Calculated properties

monoclinic hafnium(IV) oxide, Sn_Hf–H_i center, charge -1, C1 symmetry, local vibrational mode: the highest of 3
functional: RPBE at r2SCAN's lattice
harmonic vibrational frequency: 1440 1/cm

H-covered In0.5Ga0.5P(001)-2×2, band of the bend of PH bonded to Ga, In and P (the lower in wavenumber of 2 such; one mode per cell) at the reacting site before the step PH3(g) + H* → PH2* + H2(g) (at a surface P atom; with one H on each dimer), 1.3 nm² cell
functional: r2SCAN+rVV10
harmonic frequency: 591 1/cm
ω_harm (D in place of H): 437 1/cm

bixbyite scandium sesquioxide, Mg_Sc–N_O center, charge +2, C1 symmetry, local vibrational mode: the only one, mainly a stretch of O-N
functional: DFT (r2SCAN)
remark: its lab check passed, but had no case like this
harmonic vibrational frequency: 1403 1/cm
localised-mode wavenumber in the harmonic approximation for ¹⁵N rather than ¹⁴N on the defect's N site: 1378 1/cm
¹⁸O-labelled mode wavenumber in the harmonic approximation (label replacing one ¹⁶O at 1.27 Å from the N of the defect): 1367 1/cm

gaseous CFCl, name: chlorofluoromethylene
functional: ωB97X-D3(BJ)
vibrational wavenumber in the harmonic approximation (mode 1 out of 3, lowest first): 463 1/cm
vibrational wavenumber in the harmonic approximation (mode 2 out of 3, lowest first): 783 1/cm
vibrational wavenumber in the harmonic approximation (mode 3 out of 3, lowest first): 1205 1/cm

bare molybdenum (110) substrate, band of the symmetric C-H stretch of CH3 bonded to C (one mode per cell) at the reacting site after the step EtSH → SEt* + H* (EtSH dissociates at a bond to H), 1.1 nm² cell
functional: DFT (PBEsol)
remark: such values missed their lab check in r2SCAN+rVV10; the product may have lower forms
harmonic frequency: 2944 1/cm

Si(001)-2×1 with adsorbed H on all spectator sites, band of the scissor of SiH2 bonded to Cl and Ge (one mode per cell) at the reacting site after the step SiH2Cl2(g) → SiH2Cl* + Cl* (at neighbouring atoms of two dimers in one row (bare Ge and bare Ge)), 2.4 nm² cell
functional: DFT (PBEsol)
remark: the product may have lower forms
harmonic frequency: 867 1/cm

α-quartz SiO2(10-10) with 7.6 vicinal silanols per nm², band of the O-H stretch of hydrogen-bonded OH bonded to Si (5 modes per cell), 1.3 nm² cell
functional: rev-vdW-DF2
remark: such values missed their lab check in r2SCAN+rVV10
intensity-weighted band center in the harmonic approximation: 3235 1/cm

clean AlN(10-10), band of the N-H stretch of weakly hydrogen-bonded NH2 bonded to Al and N (one mode per cell) at the reacting site after the step N2H4(g) → N2H3* + H* (at two bonded surface atoms (bare Al and bare N)), 1.2 nm² cell
functional: r2SCAN+rVV10
remark: the product may have lower forms
harmonic frequency: 3217 1/cm
ω_harm (D in place of H): 2338 1/cm

otherwise clean GaN(10-10), band of the bend of GaH bonded to three N (mixed with the skeletal bend at NH bonded to three Ga; one mode per cell) at the reacting site before the step H* + H* → H2(g) (at two bonded surface atoms (Ga-H and N-H)), 1.3 nm² cell
functional: rev-vdW-DF2
harmonic frequency: 618 1/cm

β-gallium sesquioxide in C2/m, Ca_Ga–H_i center, charge 0, at a 6-fold site of Ga, C1 symmetry, local vibrational mode: the highest of 3, mainly a stretch of O-H
functional: HSE06 at r2SCAN's lattice
remark: rough, as the stretch pulls hard on its neighbours
harmonic frequency calculated in the 80-atom host supercell with one k-point: 3063 1/cm

gaseous GaCl2⁺, singlet, cation of: gallium dichloride
functional: ωB97X-D3(BJ)
vibrational wavenumber in the harmonic approximation (mode 1 out of 4, lowest first): 116 1/cm
vibrational wavenumber in the harmonic approximation (mode 2 out of 4, lowest first): 116 1/cm
vibrational wavenumber in the harmonic approximation (mode 3 out of 4, lowest first): 435 1/cm
vibrational wavenumber in the harmonic approximation (mode 4 out of 4, lowest first): 621 1/cm

β-Si3N4(0001) with 6.0 NH2/nm² and 6.0 NH/nm², band of the twist of NH2 bonded to two Si (mixed with the Mo-N stretch of N bonded to Mo and Si; Si-N stretch of N bonded to Mo and Si; the lower in wavenumber of 2 such; one mode per cell) at the reacting site after the step N-H* + MoF6 → N-MoF5* + HF, 1.5 nm² cell
functional: DFT (PBEsol)
remark: such values missed their lab check in r2SCAN+rVV10; the product may have lower forms
harmonic frequency: 1070 1/cm

gaseous IrI3, name: iridium triiodide
functional: ωB97X-D3(BJ)
remark: a ground state's spin is unsure
vibrational wavenumber in the harmonic approximation (mode 1 out of 6, lowest first): 44 1/cm
vibrational wavenumber in the harmonic approximation (mode 2 out of 6, lowest first): 45 1/cm
vibrational wavenumber in the harmonic approximation (mode 3 out of 6, lowest first): 52 1/cm
vibrational wavenumber in the harmonic approximation (mode 4 out of 6, lowest first): 226 1/cm
vibrational wavenumber in the harmonic approximation (mode 5 out of 6, lowest first): 249 1/cm
vibrational wavenumber in the harmonic approximation (mode 6 out of 6, lowest first): 249 1/cm

cubic aluminium arsenide, O_As–Si_Al center, charge +1, C3v symmetry, local vibrational mode: the 2nd highest of 5, mostly of atoms other than the defect's O and Si
functional: PBEsol at r2SCAN's lattice
remark: may lie within the host's longitudinal optical band
harmonic frequency calculated in the 64-atom host supercell with one k-point: 402 1/cm

H:Si0.5Ge0.5(100)-2×1 with both atoms of every dimer singly H-terminated, band of the antisymmetric Mo-O stretch of O bonded to Mo (one mode per cell) at the reacting site after the step Si-H* + MoO2Cl2 → Si-MoO2Cl* + HCl, 1.2 nm² cell
functional: DFT (PBEsol)
remark: one random arrangement of the alloy; the product may have lower forms
harmonic frequency: 963 1/cm

hydroxylated bixbyite In2O3(111) surface with 3.4 bridging OH/nm², band of the Mo-Cl stretch of Cl bonded to Mo (mixed with the skeletal bend at Mo bonded to Cl and three O; one mode per cell) at the reacting site after the step O-H* + MoO2Cl2 → O-MoO2Cl* + HCl, 1.8 nm² cell
functional: rev-vdW-DF2
remark: such values missed their lab check in r2SCAN+rVV10; the product may have lower forms
harmonic frequency: 440 1/cm

4H-carborundum, C_Si–C_i center, 4H polytype, charge +2, Cs symmetry, local vibrational mode: the 3rd highest of 5
functional: DFT (r2SCAN)
harmonic vibrational frequency: 1138 1/cm
harmonic frequency with both ¹²C atoms of the defect replaced by ¹³C: 1114 1/cm

alpha-aluminum(III) oxide in R-3c, Cl_O–N_O center, charge 0, C1 symmetry, local vibrational mode: the only one
functional: DFT (r2SCAN)
remark: its lab check passed, but had no case like this
harmonic vibrational frequency: 932 1/cm
localised-mode wavenumber in the harmonic approximation for ¹⁵N rather than ¹⁴N on the defect's N site: 910 1/cm

bare cobalt (0001) substrate, band of the symmetric C-H stretch of CH3 bonded to C (one mode per cell) at the reacting site after the step EtSH → SEt* + H* (EtSH dissociates at a bond to H), 0.8 nm² cell
functional: r2SCAN+rVV10
remark: such values missed their lab check in r2SCAN+rVV10; the product may have lower forms
harmonic frequency: 2999 1/cm
anharmonic frequency (Morse estimate): 2865 1/cm
ω_harm (D in place of H): 2155 1/cm

bare ruthenium (0001) substrate, band of the symmetric Ru-O stretch of O bonded to C and three Ru (mixed with the skeletal bend at Ru bonded to O and 9 Ru; motion of the slab's own bonds; one mode per cell) at the reacting site before the step OMe* + H* → MeOH (earlier: MeOH dissociates at a bond to H), 1.0 nm² cell
functional: rev-vdW-DF2
remark: such values missed their lab check in r2SCAN+rVV10
harmonic frequency: 334 1/cm

hydroxylated MgO(111), with 13.1 bridging OH per nm², band of the symmetric C-H stretch of CH3 bonded to Si (3 modes per cell) at the reacting site after the step O-H* + SiMe3(NMe2) → O-SiMe3* + HNMe2, 0.9 nm² cell
functional: r2SCAN+rVV10
remark: such values missed their lab check in r2SCAN+rVV10; the product may have lower forms
intensity-weighted band center in the harmonic approximation: 2992 1/cm
anharmonic frequency (Morse estimate): 2863 1/cm
ω_harm (D in place of H): 2150 1/cm

gaseous FeO(OH)⁺, quintet, cation of: hydroxooxoiron
functional: ωB97X-D3(BJ)
vibrational wavenumber in the harmonic approximation (mode 1 out of 6, lowest first): 256 1/cm
vibrational wavenumber in the harmonic approximation (mode 2 out of 6, lowest first): 486 1/cm
vibrational wavenumber in the harmonic approximation (mode 3 out of 6, lowest first): 781 1/cm
vibrational wavenumber in the harmonic approximation (mode 4 out of 6, lowest first): 850 1/cm
vibrational wavenumber in the harmonic approximation (mode 5 out of 6, lowest first): 1030 1/cm
vibrational wavenumber in the harmonic approximation (mode 6 out of 6, lowest first): 3763 1/cm

fluorinated monoclinic ZrO2(-111), with 18.0 F per nm², band of the antisymmetric Zr-F stretch of F bonded to three Zr (mixed with the Zr-F stretch of F bonded to two Zr; 3 modes per cell), 1.3 nm² cell
functional: DFT (PBEsol)
remark: such values missed their lab check in r2SCAN+rVV10
intensity-weighted band center in the harmonic approximation: 502 1/cm

gaseous BeF2⁺, doublet, cation of: beryllium difluoride
functional: ωB97X-D3(BJ)
vibrational wavenumber in the harmonic approximation (mode 1 out of 3, lowest first): 237 1/cm
vibrational wavenumber in the harmonic approximation (mode 2 out of 3, lowest first): 801 1/cm
vibrational wavenumber in the harmonic approximation (mode 3 out of 3, lowest first): 1040 1/cm